{"formula": "amorphous In-Ga mixed oxide with a molar In-to-Ga ratio of 2:1", "case": "In atom (neighbours O at 2.06, 2.10, 2.13, 2.19 and 2.33 Å; nearest metal Ga at 3.03 Å; 4.63 Å from the defect) at an O vacancy (charge +1; the missing O was bonded to 1 In and 2 Ga; nearest metals Ga at 2.0 Å, In at 2.1 Å, Ga at 2.6 Å, Ga at 2.9 Å and In at 3.6 Å)", "xc": "DFT-r2SCAN", "remark": "a learned potential made the glass; the structure isn't a minimum in HSE06; it may ionize in a larger cell; this form is never the stable one in HSE06", "s-projected atomic spin population (PAW sphere) [electrons]": 0.006, "p-orbital spin population in the atom's PAW sphere [electrons]": 0.001, "on-site d spin population (PAW sphere) [electrons]": 0.000}